Calculated properties

Calculations on thermal ALD of Ir on Ir(100) using Ir(CH2CHCH2)3 and CH3OH (doses: 10 Pa for 2 s then 100 Pa for 10 s, with 5 s purges) with a mean-field microkinetic model on optB88-vdW//rev-vdW-DF2 (worse than guessing on published processes) (remark: this model missed its lab check; the model has no sink for the precursor's carbon, so any that stays limits growth; no growth of Ir, with solid C favoured; that may be false, as this functional puts deposition too far uphill) yield a net Ir deposition per ALD cycle at 100 °C of 0.00 atoms/nm², a net Ir deposition per ALD cycle at 200 °C of 0.00 atoms/nm², a net Ir deposition per ALD cycle at 300 °C of 0.00 atoms/nm² and a net Ir deposition per ALD cycle at 400 °C of 0.00 atoms/nm².